Calculated properties

* HgZnS2 (Cm), (010) surface, 5.9 Å film: r2SCAN meta-GGA calculated lowest direct bandgap 1.803 eV
* TiPd2Sn (I4/mmm, no. 139): TM (remark: doubtful: it includes the strain energy of another functional's geometry) formation energy from the elements -0.69 eV atom⁻¹
* SrMg2Ir2 (I4/mmm, no. 139), (100) face, film thickness 10.9 Å: HSE06 hybrid DFT work function Φ 3.77 eV
* tribarium silicate (I4/mcm, no. 140), Ni(Si), substitution level 1/4: r2SCAN+rVV10 total magnetization of the cell 4 μB, maximum spin magnetic moment on a single atom 1.977 μB
* Y2ScNiCu2Al3 (Amm2, no. 38), Al(i)^{0}, 36 atoms per supercell: r2SCAN meta-GGA electronic density of states near the Fermi level (within about 0.4 eV) 0.571 states/eV per atom
* LaNiO6At (P312, no. 149), F(i)^{0}, 27 atoms per supercell: LDA+U calculated gap between the highest occupied and lowest unoccupied levels 0.000 eV
* CaIrPtSi2 (Cmme): HISS electronic density of states near the Fermi level (within about 0.4 eV) 0.276 states/eV per atom
* Ti4Cu2Al3Pt (Amm2, no. 38): DFT (PBEsol) formation energy from the elements -0.45 eV atom⁻¹